Calculated properties

HfTi3Si8 in C222 ((001) in-plane biaxial strain of -1%) was studied in SevenNet-l3i5 (machine-learned potential), where its energy relative to the unstrained cell equals 2.693 meV/atom and its mean in-plane stress, positive in tension equals -2.983 GPa.

AgCuIn4 in I422 (ε_[001] = +2%, uniaxial) was studied in DFT-r2SCAN (remark: doubtful), where its energy relative to the unstrained cell equals 1.089 meV/atom.

Within DFT-PBEsol, Pb2MoWO8 in I-4 (ε_[110] = -1%, uniaxial) is found to have an energy relative to the unstrained cell of 0.463 meV/atom and a uniaxial stress, positive in tension of -0.899 GPa.

Within SevenNet-l3i5 (machine-learned potential), EuNi2Ge2 in I4/mmm (ε_[110] = -0.5%, uniaxial) is found to have an energy relative to the unstrained cell of 0.094 meV/atom and a uniaxial stress, positive in tension of -0.355 GPa.

Within DFT-r2SCAN, orthorhombic ZnSb in Pbca (+2% uniaxial strain along [100]) is found to have an energy relative to the unstrained cell of 2.371 meV/atom and a uniaxial stress, positive in tension of 1.516 GPa.

FeVO3 in R3c ((0001) in-plane biaxial strain of -3%) was studied in SevenNet-l3i5 (machine-learned potential), where its energy relative to the unstrained cell equals -8.527 meV/atom and its mean in-plane stress, positive in tension equals -3.985 GPa.

HfTiV2N4 in P2/m ((001) in-plane biaxial strain of +2%) was studied in GFN1-xTB (tight binding) (remark: doubtful: it relaxed to a cell whose proportions differ from the given one's by over 8%), where its energy relative to the unstrained cell equals 6.886 meV/atom and its mean in-plane stress, positive in tension equals 6.151 GPa.

Within DFT-PBE, YLuSi2O7 in C2 (ε_[010] = +0.75%, uniaxial) is found to have an energy relative to the unstrained cell of 0.262 meV/atom and a uniaxial stress, positive in tension of 0.858 GPa.

A 2D sheet of GeBiSbSe4 (biaxial in-plane strain ε = +1.2%) was studied in DFT (LDA), where its energy relative to the unstrained cell equals 2.106 meV/atom and its mean in-plane stress, positive in tension equals 1.463 N/m.

Within DFT-PBEsol, rock-salt SnSe in Fm-3m (-0.8% biaxial strain in the (001) plane) is found to have an energy relative to the unstrained cell of 1.932 meV/atom and a mean in-plane stress, positive in tension of -1.324 GPa.

Sc2AlGaO6 in Cm ((010) in-plane biaxial strain of +2.4%) was studied in PET-OMat-S (machine-learned potential), where its energy relative to the unstrained cell equals 13.88 meV/atom and its mean in-plane stress, positive in tension equals 7.928 GPa.

24R-SiC in R3m ((0001) in-plane biaxial strain of -0.5%) was studied in Vashishta (force field), where its energy relative to the unstrained cell equals 0.739 meV/atom and its mean in-plane stress, positive in tension equals -2.325 GPa.

Within PET-OMat-S+D3(BJ) (machine-learned potential), Ba2ZrTiO6 in Fm-3m (ε_[110] = +1.5%, uniaxial) is found to have an energy relative to the unstrained cell of 2.375 meV/atom and a uniaxial stress, positive in tension of 3.644 GPa.

TiSi2O6 in C222 (+0.75% biaxial strain in the (001) plane) was studied in rigid-ion Morse (force field), where its energy relative to the unstrained cell equals 0.639 meV/atom and its mean in-plane stress, positive in tension equals 0.878 GPa.

Within PET-OMat-S (machine-learned potential), YbSi in Cmcm ((100) in-plane biaxial strain of +2%) is found to have an energy relative to the unstrained cell of 8.979 meV/atom and a mean in-plane stress, positive in tension of 3.374 GPa.

CoCu in P63/mmc (+1% biaxial strain in the (0001) plane) was studied in MEAM (force field), where its energy relative to the unstrained cell equals 2.106 meV/atom and its mean in-plane stress, positive in tension equals 2.822 GPa.

MgZnTe2 in P3m1 ((0001) in-plane biaxial strain of +2%) was studied in PET-OMat-S (machine-learned potential), where its energy relative to the unstrained cell equals 5.501 meV/atom and its mean in-plane stress, positive in tension equals 1.357 GPa.

Within DFT (LDA), Ag2Al2SeS3 in C2 (-3% biaxial strain in the (001) plane) (remark: doubtful: it includes the strain energy of another functional's geometry) is found to have an energy relative to the unstrained cell of 6.712 meV/atom.

marcasite-type FeSe2 (ε_[010] = +2.4%, uniaxial) was studied in PET-OMat-S (machine-learned potential), where its energy relative to the unstrained cell equals 7.351 meV/atom and its uniaxial stress, positive in tension equals 5.916 GPa.

Within PET-OMat-S (machine-learned potential), Li2TaOsO6 in R3 ((0001) in-plane biaxial strain of +1.2%) is found to have an energy relative to the unstrained cell of 1.897 meV/atom and a mean in-plane stress, positive in tension of 2.390 GPa.

SiO2 in P6_222 (+3% (0001) biaxial strain, out-of-plane dimension fixed) was studied in PET-OMat-S (machine-learned potential), where its energy relative to the unstrained cell equals 21.67 meV/atom and its mean in-plane stress, positive in tension equals 7.954 GPa.

Within LAK, Zn2SSe in P-4m2 ((001) in-plane biaxial strain of +1%) is found to have an energy relative to the unstrained cell of 1.165 meV/atom and a mean in-plane stress, positive in tension of 0.872 GPa.

Sn3GeO8 in Cmmm (ε_[001] = -1%, uniaxial) was studied in PET-MAD-S 1.6 (machine-learned potential), where its energy relative to the unstrained cell equals 1.321 meV/atom and its uniaxial stress, positive in tension equals -3.650 GPa.

Within DFT-PBE, Mg2TlInH6 in P4/mmm (+2.4% biaxial strain in the (100) plane) is found to have an energy relative to the unstrained cell of 2.853 meV/atom and a mean in-plane stress, positive in tension of 1.549 GPa.

ScInAl2N4 in I-4 (+2% (001) biaxial strain, out-of-plane dimension fixed) was studied in DFT (LDA), where its energy relative to the unstrained cell equals 11.33 meV/atom and its mean in-plane stress, positive in tension equals 7.169 GPa.

Within DFT-PBE, InGaAlP3 in P3m1 ((0001) in-plane biaxial strain of -1%) (remark: doubtful: it includes the strain energy of another functional's geometry) is found to have an energy relative to the unstrained cell of 9.973 meV/atom.

In4GaSb5 in Cm (+2.4% biaxial strain in the (001) plane) was studied in SevenNet-l3i5 (machine-learned potential), where its energy relative to the unstrained cell equals 6.252 meV/atom and its mean in-plane stress, positive in tension equals 1.179 GPa.

gamma-Si3N4 (+1.6% (001) biaxial strain, out-of-plane dimension fixed) was studied in PET-OMat-S (machine-learned potential), where its energy relative to the unstrained cell equals 9.056 meV/atom and its mean in-plane stress, positive in tension equals 10.23 GPa.

Within SevenNet-0 (machine-learned potential), PdNiSi2 in Pmn2_1 (ε_[010] = -4.5%, uniaxial) (remark: doubtful: it relaxed to a cell whose proportions differ from the given one's by over 8%) is found to have an energy relative to the unstrained cell of 7.929 meV/atom and a uniaxial stress, positive in tension of -4.054 GPa.

Within MACE-MPA-0+D3(BJ) (machine-learned potential), fergusonite YNbO4 in C2/c (-2.4% [100] uniaxial strain, lateral dimensions fixed) is found to have an energy relative to the unstrained cell of 5.781 meV/atom and a uniaxial stress, positive in tension of -6.366 GPa.

CaCdF4 in P4/mmm ((100) in-plane biaxial strain of +0.8%) was studied in PET-OMAD-S+D3(BJ) (machine-learned potential), where its energy relative to the unstrained cell equals 0.738 meV/atom and its mean in-plane stress, positive in tension equals 1.125 GPa.

In3GaSe2S2 in P3m1 ((0001) in-plane biaxial strain of -1.5%) was studied in PBE+D3(BJ), where its energy relative to the unstrained cell equals 3.782 meV/atom and its mean in-plane stress, positive in tension equals -1.403 GPa.